[DFT (PBEsol)] Co6CuAg (Pmm2): bulk elastic modulus = 202 GPa
[EAM (force field)] PdPtAg7 (P-6): bulk elastic modulus = 114 GPa
[DFT (PBEsol)] MgPt4Ni4 (I4/mmm): bulk elastic modulus = 206 GPa
[PET-MAD-S 1.6 (machine-learned potential)] Ca7PbO4Po4 (I-42m): bulk elastic modulus = 55 GPa
[DFT (r2SCAN)] BaSr4Ca (Amm2): bulk elastic modulus = 12 GPa
[MACE-MPA-0 (machine-learned potential)] Sc4O (Cmce): bulk elastic modulus = 83 GPa
[SevenNet-l3i5 (machine-learned potential)] ZrTiPd6 (P63/mmc): bulk elastic modulus = 169 GPa
[SevenNet-l3i5 (machine-learned potential)] IrPdNi2Si2 (P4mm): bulk elastic modulus = 251 GPa
[PET-MAD-S 1.6 (machine-learned potential)] Na10LiCuAs4 (P2/m): bulk elastic modulus = 24 GPa
[PET-OMAD-S (machine-learned potential)] Ba2Au3Zn4Ge (P-4m2): bulk elastic modulus = 63 GPa
[DFT (PBEsol)] Ru2Ir2CuAl3 (R-3m): bulk elastic modulus = 239 GPa
[PET-OMAD-S (machine-learned potential)] La2Pd2Au3 (C2/m): bulk elastic modulus = 99 GPa
[PET-OMat-S (machine-learned potential)] TiBi2 (Fddd): bulk elastic modulus = 72 GPa
[DFT (PBEsol)] CsCaInBr6 (P312): bulk elastic modulus = 12 GPa
[DFT (PBEsol)] Ni6Zn2C (Fm-3m): bulk elastic modulus = 212 GPa
[PET-MAD-S 1.6 (machine-learned potential)] Ga4NPAs2 (I-42m): bulk elastic modulus = 87 GPa
[PET-OMat-S (machine-learned potential)] Ru2Co4NiPtAl8 (I4/mmm): bulk elastic modulus = 178 GPa
[SevenNet-l3i5 (machine-learned potential)] Fe3N2 (Pnma): bulk elastic modulus = 190 GPa
[hybrid DFT (HSE06)] Ga2SiSe (I-42d): bulk elastic modulus = 63 GPa
[PET-MAD-S 1.6 (machine-learned potential)] Ta4VMo (P4/mmm): bulk elastic modulus = 160 GPa
[hybrid DFT (HSE06)] Nb4CoAg2 (Cmmm): bulk elastic modulus = 179 GPa
[MACE-MPA-0 (machine-learned potential)] YScSb (P4/nmm): bulk elastic modulus = 71 GPa
[PET-MAD-S 1.6 (machine-learned potential)] Sn5SSe4 (C2/m): bulk elastic modulus = 51 GPa
[PET-MAD-S 1.6 (machine-learned potential)] La8Pt2Se2Te3S (C2/m): bulk elastic modulus = 60 GPa